First-principles data

Task: estimate the r2SCAN result for PtSn3S8 (space group P2/m) (carriers: electrons, per-atom: 0.02).
Answer: r2SCAN-calculated critical temperature for superconductivity at an electron doping level of 0.02 per atom 0.3 K, superconducting T$_{c}$ from an anisotropic r2SCAN calculation with 0.02 extra electrons/atom 0.2 K, EPC constant λ at an n-type doping level of 0.02 electrons/atom (r2SCAN) 0.33 and logarithmic moment ω$_{log}$ of the r2SCAN Eliashberg spectral function at a doping level of 0.02 e⁻/atom 24.4 meV